Computed values

Q: What does rev-vdW-DF2 give for the decomposition of surface-bound Ni(CO)₂ to surface-bound Ni(CO) and CO on silicon-terminated NiSi₂(111)?
A: The Ni-C separation at the saddle point for the dissociating bond is 2.32 Å, the ν_imag of the transition state (magnitude, slab frozen) is 115 cm-1, the net QTAIM charge on the adsorbate in the transition state is -0.66 e and the zero-point energy contribution to the forward activation barrier is -0.02 eV.

Q: What does rev-vdW-DF2 give for the reaction Ni(cyclo[C(CHCH3)CHCHCHCH])(EtCp)* → Ni(EtCp)* + cyclo[C(CHCH3)CHCHCHCH]* on Ni-terminated δ-Ni2Si(100) (axes b < a < c) (remark: the saddle has no imaginary mode on a rigid slab; the barrier may be too low, as DFT didn't follow the whole path)?
A: The Ni-C separation at the saddle point for the dissociating bond is 2.34 Å, the net QTAIM charge on the adsorbate in the transition state is -0.58 e and the zero-point energy contribution to the forward activation barrier is -0.05 eV.

Task: estimate the rev-vdW-DF2 result for the reaction Ni(cyclo[C(CHCH3)CHCHCHCH])(EtCp)* → Ni(EtCp)* + cyclo[C(CHCH3)CHCHCHCH]* on Ni/Si-terminated NiSi(111) (remark: the barrier may be far too high, as the path may not begin at the reactant's lowest pose).
Answer: Ni-C separation at the saddle point for the dissociating bond 2.87 Å, ν_imag of the transition state (magnitude, slab frozen) 62 cm-1, net QTAIM charge on the adsorbate in the transition state -1.77 e and zero-point energy contribution to the forward activation barrier -0.02 eV